Calculated properties

Within transition-state theory on CCSD(T)//PBE0-D3(BJ), the gas-phase reaction Zr(iBu)Cl3 → ZrHCl3 + Me2C=CH2 (remark: not checked against measurements; the saddle lies below the separated products) is found to have a log10(k∞/s⁻¹) at 200 °C of 1.7, a log10(k∞/s⁻¹) at 300 °C of 3.7 and a log10(k∞/s⁻¹) at 400 °C of 5.2. rutile TiO2 ((110) film strained 50% of the way to the lattice of WO2, space group Imma, the ideal rutile cell's axes a ≤ b) was studied in LDA (remark: not checked against measurements), where its cell length a equals 4.643 Å, its b-axis lattice constant equals 4.643 Å, its c equals 2.837 Å, its V per formula unit equals 30.57 Å^3 and its largest absolute difference between a cell angle and 90° equals 1.6 degrees. Within HSE06 on r2SCAN geometries, a Zn atom (bonded to 4 O at 1.92 to 2.04 Å) in Ga-Zn-O in the amorphous phase (Ga:Zn at. ratio 1:5) (defect-free, quenched sample 1) (remark: such values missed their lab check; a learned potential made the glass) is found to have a C_Q(⁶⁷Zn) of 18.6 MHz. The reaction Si-O + HBr → Si-Br + H-O of one molecule with one Si-O bond in organosilicate glass (SiCOH) with one methyl group to each Si (modelled as Si22C22O33H66) (at one 1.63 Å bond picked as typical, with the attacked Si bonded to 3 O and 1 C, and the leaving O to 2 Si at an angle of 130° to the bond) was studied in r2SCAN+rVV10 (remark: barely checked against measurements; the glass is a bond-switching model; probably about 0.2 eV too low, to judge by coupled cluster on molecules), where its transition-state energy relative to the gas-phase molecule and pristine glass equals 1.16 eV and its barrier to reaction from the molecule's energetically most favourable state beside the bond equals 1.47 eV. P42/nmc Zr:HfO2 (75% Zr on the cation sublattice, dopants filling adjacent (100) cation planes in sequence, indexed in the polar-phase cell) (stress-free, Zr24Hf8O64 cell) was studied in r2SCAN+rVV10, where its ECN of Zr equals 6.7, its mean Zr bond length equals 2.154 Å, its ECN of Hf equals 6.7, its mean Hf bond length equals 2.146 Å, its ECN of O equals 3.3 and its mean O bond length equals 2.152 Å. Within r²SCAN, interstitial Al in Al [Fm-3m] (Al-Al dumbbell on Al's site, oriented about ⟨100⟩) is found to have a relaxation volume in a 108-site supercell of 34.3 Å^3 and a S_f^vib of 10.4 k_B. the gas-phase dissociative ionization e⁻ + CF2=C=CF2 → C3F3⁺ + F + 2 e⁻ (parent molecule: tetrafluoroallene) was studied in PBE0-D3(BJ)//ωB97X-D3(BJ), where its 0 K thermochemical threshold energy equals 13.15 eV. Within HSE06 on r2SCAN geometries, a Zn atom (bonded to 3 O; to 5 O without the defect; 3.32 Å from the defect) at interstitial H (charge -1; as a hydroxyl; nearest metals Zn at 2.3 Å, Zn at 2.3 Å, Zn at 2.5 Å, In at 2.6 Å and Ga at 2.7 Å) in a-InGaZnO (In:Ga:Zn = 5:1:6) (remark: such values missed their lab check; a learned potential made the glass; it may ionize in a larger cell; metals trap two of the electrons, and in HSE06 such forms are almost never as stable as charge +1; includes a lasting rearrangement of the glass) is found to have a C_Q(⁶⁷Zn) of 32.8 MHz. Within r²SCAN, an O atom (bonded to 3 In and 1 Ga; to 2 In and 1 Ga without the defect; 2.71 Å from the defect) at an O vacancy holding one H (charge -1; as H on metal; the missing O was bonded to 3 In and 1 Ga; nearest metals In at 1.7 Å, Ga at 2.2 Å, In at 2.2 Å, Ga at 2.5 Å and Ga at 3.5 Å) in In-Ga-O in the amorphous phase (In:Ga at. ratio 2:1) (remark: not checked against measurements; a learned potential made the glass; metals trap two of the electrons, and in HSE06 such forms are almost never as stable as charge +1; without the cell's charged background, about 0.2 eV higher per unit of positive charge; with the core hole its sign may differ) is found to have an initial-state O 1s core-level binding energy shift relative to the O average in the defect-free film of -0.13 eV and an initial-state contribution to the O 1s binding energy shift, referenced to the same atom with no defect present of 0.23 eV. Within r²SCAN, a Ga atom (bonded to 4 O; 2.78 Å from the defect) at interstitial H (charge -1; as H on metal; nearest metals Zn at 1.6 Å, Zn at 1.7 Å, Ga at 2.8 Å, Zn at 3.3 Å and Ga at 3.3 Å) in a-InGaZnO (In:Ga:Zn = 2:1:2) (remark: not checked against measurements; a learned potential made the glass; usually not the lowest form at this charge; without the cell's charged background, about 0.2 eV higher per unit of positive charge; with the core hole its sign may differ) is found to have an initial-state Ga 1s core-level binding energy shift relative to the Ga average in the defect-free film of 0.20 eV and an initial-state contribution to the Ga 1s binding energy shift, referenced to the same atom with no defect present of 0.14 eV. platinum(II,IV) oxide (Pt3O4) [Pm-3n] was studied in rev-vdW-DF2 (remark: not checked against measurements; open d shells are described poorly without a U), where its harmonic-phonon reaction free energy for formation from solid Pt and O2 gas (200 °C, 1 bar) equals -0.269 eV atom⁻¹, its harmonic-phonon reaction free energy for formation from solid Pt and O2 gas (300 °C, 1 bar) equals -0.216 eV atom⁻¹ and its harmonic-phonon reaction free energy for formation from solid Pt and O2 gas (400 °C, 1 bar) equals -0.163 eV atom⁻¹. Within scalar-relativistic ωB97M-V, a two-atom system of uncharged Br and Rh in free space (lowest electronic state found, relative to the separate atoms) (remark: not checked against measurements; the basis may hold a barely bound electron too tightly) is found to have an interatomic potential energy U(r) at r = 0.35 Å of 6477.1 eV and an interatomic potential energy U(r) at r = 0.4 Å of 4567.3 eV. a substrate-free HfO2 film 2 cation layers thick, cut parallel to the (101) plane of the tetragonal P42/nmc crystal (indexed on a 3.6 × 3.6 × 5.2 Å cell, bare) was studied in one-shot HSE06 on r2SCAN+rVV10 orbitals and geometries (remark: not checked against measurements; the k-mesh can miss a band edge), where its mean electron affinity χ of the two faces, referenced to the bulk conduction band minimum equals 2.09 eV. Within LAK on r2SCAN geometries, an O atom (bonded to 1 In, 1 Ga and 2 Zn; 3.97 Å from the defect) at an O vacancy holding one H (charge +1; as H on metal; the missing O was bonded to 1 In, 1 Ga and 1 Zn; nearest metals Ga at 1.7 Å, Zn at 1.9 Å, In at 2.9 Å, Zn at 3.5 Å and Ga at 3.5 Å) in a-InGaZnO (In:Ga:Zn = 1:2:1) (remark: such values missed their lab check; a learned potential made the glass; includes a lasting rearrangement of the glass) is found to have a C_Q(¹⁷O) of 2.49 MHz. Within r2SCAN + transition-state theory with a kT/h prefactor, a near-interface Ge dangling-bond defect backed by one Ge and two Si at SiO2 on relaxed Si0.5Ge0.5(001) (0.9 Å into the Si0.5Ge0.5 from interface 1, total charge 0, reaction: Ge• + H2O → Ge-OH + H) (remark: one path at one site in one model; the released atom ends up bonded, not free; not checked against measurements) is found to have a log10 of the forward rate constant (s⁻¹) from the ZPE-corrected barrier at 125 °C of 3.8 and a log10 of the forward rate constant (s⁻¹) from the ZPE-corrected barrier at 400 °C of 7.8. One He atom in hydrogenated amorphous carbon (a-C:H) with 36% H (modelled as C96H54) (at one cell's bottleneck, in a ring of 23 C atoms, centred 1.66 Å from the nearest atom of the undisturbed glass, closest contact He to H 1.74 Å) was studied in r2SCAN+rVV10 (remark: not checked against measurements; the glass is a bond-switching model), where its permeation energy barrier ΔE_perm (top of the easiest pathway through the glass, with the free gas as zero) equals 0.50 eV, its E_a for diffusion (highest transition state on the easiest route through the glass vs. the most stable site) equals 0.50 eV and its zero-point vibrational energy correction to the permeation barrier height equals 0.06 eV. H2 adsorbed on Mo(110)-(2×1)-O with 0.5 ML O in threefold hollows (coverage 0.89 per nm², intact) was studied in r2SCAN+rVV10, where its shortest H_ads–Mo_surf bond distance equals 1.91 Å and its largest adsorption-induced change in H-H bond length equals 0.112 Å. Within r2SCAN ΔSCF on HSE06 geometries, a Si atom (bonded to 3 O at 1.63 to 1.64 Å and 1 Si at 2.38 Å; 1.4 Å from the defect's centre; 5.4 Å into the amorphous SiO2 from the interface) at an O vacancy (charge 0; 4.7 Å into the amorphous SiO2 from the interface) in a stack of SiO2 film on the Si(110) substrate (remark: atoms' shifts narrowly missed their lab check; one small model of the interface; the frozen core made Si's shifts 12% too large in test molecules; includes this model's interface dipole) is found to have a ΔE_B(Si 2p) referenced to the mean E_B inside the Si without the defect of 3.21 eV. Within HSE06+rVV10 on r2SCAN+rVV10 geometries, a single Ti adatom on free-standing pristine graphene under 4% biaxial tensile strain (remark: the same calculation in r2SCAN+rVV10 missed its lab check) is found to have a binding energy at the most stable site, relative to the free atom (positive = bound) of 1.86 eV and an E_TS − E_free atom for penetration through the sheet of 4.12 eV. An O atom (bonded to 1 In and 3 Zn; 2.95 Å from the defect) at an O vacancy holding two H (charge +2; as one H on metal and a hydroxyl; the missing O was bonded to 1 In and 3 Zn; nearest metals Zn at 1.9 Å, Zn at 2.2 Å, In at 2.3 Å, Zn at 2.8 Å and Zn at 3.1 Å) in In-Zn-O in the amorphous phase (In:Zn at. ratio 1:5) was studied in HSE06 on r2SCAN geometries (remark: such values missed their lab check; a learned potential made the glass), where its C_Q(¹⁷O) equals -3.66 MHz. Within RPBE//rev-vdW-DF2, the reaction Ti(N(CH3)2)2(NH2)(Cp)* → Ti(N(CH3)2)2Cp(NH)* + H* on N/Ti-terminated TiN(100) (remark: this method puts whole depositions too far uphill) is found to have a reaction energy for separately adsorbed reactants and products of 0.38 eV. Ni adatom on free-standing monolayer h-BN was studied in r2SCAN+rVV10 (remark: such values missed their lab check), where its trap level E_t − E_v (+1/0) equals 0.95 eV, its ε(+1/0) − E_vac equals -5.09 eV, its trap level E_t − E_v (0/-1) equals 4.11 eV and its ε(0/-1) − E_vac equals -1.93 eV. the aqueous cleavage of the Ti-N bond of Ti(OOH)(OH)2-NHTi(OH)3 (a cluster model of titanium nitride in peroxide) by HF with H3O⁺ (3 further explicit waters, etchant at 1 mol/L, its parts already together, a path on which the metal first binds the new group) was studied in PBE0-D3(BJ)/SMD//B3LYP-D4 (remark: this method missed its lab check; rough, as its top isn't a saddle; the metal has fewer neighbors than in many solids, so may react far more easily than its film; the metal may hold too few waters; ωB97M-V's barriers on metals are below measured ones; forms with a further bridge, which can be much lower, were left out), where its Gibbs free energy of activation ΔG‡ at 25 °C for the greatest climb from the reactants or any previously reached minimum equals 23.2 kJ/mol and its per-bond log10 TST rate (rate in s⁻¹) for 1 M preassociated etchant at T = 25 °C equals 8.7. a (110) superlattice composed of the perovskites SrTiO3 and BaTiO3 (1 and 3 cation planes in turn, stress-free, space group Pm) was studied in GGA-PBEsol (remark: not checked against measurements), where its lowest zone-centre optical mode frequency (40-atom cell, LO–TO splitting neglected) equals 82 1/cm and its frequency of the highest zone-center optical mode (40 atoms per cell, no LO/TO splitting) equals 786 1/cm.